At the LAK on r2SCAN geometries level, a Ga atom (with a share of the trapped electrons; neighbours O at 1.87, 1.87 and 1.93 Å; nearest metal In at 2.59 Å; 1.82 Å from the defect) at an O vacancy (charge 0; the missing O was bonded to 3 In and 1 Ga; nearest metals In at 1.5 Å, Ga at 1.8 Å, In at 2.6 Å, In at 2.7 Å and Ga at 3.2 Å) in low-density non-crystalline InGaZnO4 (mass density 5.53 g/cm³) (remark: such values missed their lab check; a learned potential made the glass; includes a lasting rearrangement of the glass) shows a ⁷¹Ga quadrupole coupling constant (C_Q) of -23.4 MHz and an electric-field-gradient (EFG) asymmetry η of 0.57.